compound	symmetry	functional	result
EuHfSb2 (europium hafnium antimonide)	R-3m	r2SCAN+rVV10	modulus of the Eu atomic spin moment with SO coupling 6.75 μB
NiBiB3O7	Aem2	r2SCAN+U	modulus of the Ni atomic spin moment with SO coupling 1.68 μB
PdPaI6 (palladium protactinium iodide)	C2/m	r2SCAN+rVV10	modulus of the Pd atomic spin moment with SO coupling 0.39 μB
Fe5Ir	Cmmm	r2SCAN meta-GGA	modulus of the Fe atomic spin moment with SO coupling 2.90 μB; modulus of the Ir atomic spin moment with SO coupling 0.74 μB; net spin moment with SOC 14.53 μB per formula unit
Cs3Ce3SnSe8	R-3m	r2SCAN+rVV10	modulus of the Ce atomic spin moment with SO coupling 0.81 μB; net spin moment with SOC 2.38 μB per formula unit
Ba3FeUSe6	R-3c	r2SCAN+rVV10	modulus of the Fe atomic spin moment with SO coupling 3.51 μB; modulus of the U atomic spin moment with SO coupling 1.90 μB
Ti-Ir-Pd compound Ti2IrPd	P4/mmm	r2SCAN meta-GGA	modulus of the Ti atomic spin moment with SO coupling 0.38 μB
TiCsGeI6	C2	r2SCAN+U+rVV10	modulus of the Ti atomic spin moment with SO coupling 0.97 μB; net spin moment with SOC 1.00 μB per formula unit
Zr-Fe-Ir compound Zr2FeIr9	P4/mmm	r2SCAN meta-GGA	modulus of the Fe atomic spin moment with SO coupling 3.27 μB; net spin moment with SOC 3.19 μB per formula unit
SnCuTeO6	C2/c	r2SCAN meta-GGA	modulus of the Cu atomic spin moment with SO coupling 0.71 μB
Al2GaRh2FeHf3	Imm2	r2SCAN meta-GGA	modulus of the Fe atomic spin moment with SO coupling 2.13 μB; net spin moment with SOC 1.95 μB per formula unit
Ni2CoNpO8 (nickel cobalt neptunium oxide)	Cmmm	r2SCAN+U	modulus of the Ni atomic spin moment with SO coupling 1.52 μB; modulus of the Co atomic spin moment with SO coupling 0.49 μB; modulus of the Np atomic spin moment with SO coupling 0.19 μB; net spin moment with SOC 4.40 μB per formula unit